non-polar orthorhombic (Pbcn) HfO2 with Ba on 3.12% of the cation sites and compensating vacancies on 1.56% of the O sites, clamped to the polar phase's (001) plane at -2% biaxial strain, in its own lowest orientation, one quasi-random Hf31BaO63 cell | HSE06 on r²SCAN+rVV10 geometries (remark: not checked against measurements) | energy above the polar Pca2_1 film: -32.2 meV per formula unit